ordered LiMgIn<sub>0.5</sub>Ga<sub>0.5</sub>O<sub>3</sub> in C2
functional: SevenNet-l3i5 (machine-learned potential)
E<sub>f</sub>: -2.1 eV per atom

TaPt<sub>2</sub>Cu in Pmmm
functional: SCAN
remark: doubtful: it includes the strain energy of another functional's geometry
E<sub>f</sub>: -0.6 eV per atom

ordered Ta<sub>1.5</sub>Nb<sub>0.5</sub>GaB in Cm
functional: DFT-PBEsol
E<sub>f</sub>: -0.5 eV per atom

Ba<sub>3</sub>Ga<sub>3</sub>Ge<sub>2</sub>SbO<sub>14</sub> in P321
functional: rVV10
remark: doubtful: it includes the strain energy of another functional's geometry
E<sub>f</sub>: -2.3 eV per atom

ordered Ga<sub>0.875</sub>Al<sub>0.125</sub>P in R3m
functional: SCAN+rVV10
remark: doubtful: it includes the strain energy of another functional's geometry
E<sub>f</sub>: -0.5 eV per atom

TiMoPtCu in Pmmm
functional: WC
E<sub>f</sub>: -0.3 eV per atom

TiAl<sub>2</sub>Si in I4/mmm
functional: SevenNet-l3i5 (machine-learned potential)
E<sub>f</sub>: -0.4 eV per atom

ordered PbS<sub>1.5</sub>Se<sub>0.25</sub>Te<sub>0.25</sub> in R3m
functional: DFT-r2SCAN
E<sub>f</sub>: -0.2 eV per atom

ScSbO<sub>3</sub> in R3m
functional: LAK
E<sub>f</sub>: -2.7 eV per atom

W<sub>2</sub>TiC<sub>3</sub> in I4/mmm
functional: DFT (LDA)
remark: doubtful: it includes the strain energy of another functional's geometry
E<sub>f</sub>: -0.3 eV per atom

CaBiTe<sub>3</sub> in C2/m
functional: vdW-DF3-opt2
E<sub>f</sub>: -0.6 eV per atom

CuAlSeTe in Cc
functional: SG4
E<sub>f</sub>: -0.4 eV per atom

Ba<sub>3</sub>MgO in Pm-3m
functional: DFT-PBEsol
E<sub>f</sub>: -1.1 eV per atom

Ag<sub>2</sub>SiTeO<sub>6</sub> in R3
functional: r²SCAN+D3(BJ)-ATM
E<sub>f</sub>: -1.3 eV per atom

RuAu in P4/nmm
functional: DFT-r2SCAN
E<sub>f</sub>: 0.2 eV per atom

KLi<sub>2</sub>P in Fm-3m
functional: DFT-PBEsol
E<sub>f</sub>: -0.4 eV per atom

LaY<sub>2</sub>Cu<sub>3</sub>O<sub>6</sub> in C2/m
functional: N12
remark: doubtful: it includes the strain energy of another functional's geometry
E<sub>f</sub>: -2.3 eV per atom

Ag2SnSeTe2 in Cmc21
functional: DFT (LDA)
remark: doubtful: it includes the strain energy of another functional's geometry
E<sub>f</sub>: -0.1 eV per atom

SrB<sub>2</sub>ZrS<sub>3</sub>O<sub>3</sub> in P1
functional: DFT-PBEsol
E<sub>f</sub>: -2.0 eV per atom

InSnP in F-43m
functional: PBEsol+D3(BJ)
E<sub>f</sub>: 0.4 eV per atom

HfTi<sub>2</sub>Rh<sub>2</sub>NiAl<sub>3</sub> in Amm2
functional: MACE-MPA-0 (machine-learned potential)
E<sub>f</sub>: -0.7 eV per atom

ordered Mg<sub>0.5</sub>Hg<sub>0.5</sub>Se<sub>0.5</sub>Te<sub>0.5</sub> in Cm
functional: SevenNet-l3i5 (machine-learned potential)
E<sub>f</sub>: -0.6 eV per atom

ordered Mg<sub>0.25</sub>Zn<sub>0.25</sub>Hg<sub>0.5</sub>O in P-1
functional: DFT-HSE06
E<sub>f</sub>: -1.1 eV per atom

YScSn<sub>2</sub> in Amm2
functional: DFT-r2SCAN
E<sub>f</sub>: -0.8 eV per atom

Rb<sub>2</sub>NbSeBr<sub>3</sub>Cl<sub>2</sub> in Fmm2
functional: DFT (LDA)
E<sub>f</sub>: -1.6 eV per atom

PdNi<sub>2</sub>Ge<sub>4</sub> in R-3m
functional: r²SCAN+rVV10
E<sub>f</sub>: -0.2 eV per atom

Ag<sub>2</sub>CuAsTe<sub>4</sub> in I-4
functional: DFT (LDA)
remark: doubtful: it includes the strain energy of another functional's geometry
E<sub>f</sub>: 0.1 eV per atom

ordered Zn<sub>0.5</sub>Cd<sub>0.5</sub>Sb<sub>2</sub> in Pc
functional: DFT (LDA)
E<sub>f</sub>: 0.0 eV per atom

Hf<sub>4</sub>CuGaC<sub>2</sub> in P-6m2
functional: optB86b-vdW
remark: doubtful: it includes the strain energy of another functional's geometry
E<sub>f</sub>: -0.7 eV per atom

ordered ZrS<sub>0.25</sub>Se<sub>1.75</sub> in P3m1
functional: BEEF-vdW
E<sub>f</sub>: -1.4 eV per atom

Mg<sub>6</sub>Pd<sub>2</sub>Zn in P-3m1
functional: TM
E<sub>f</sub>: -0.3 eV per atom

Ti<sub>2</sub>NbAl<sub>3</sub> in P-6m2
functional: DFT-r2SCAN
E<sub>f</sub>: -0.3 eV per atom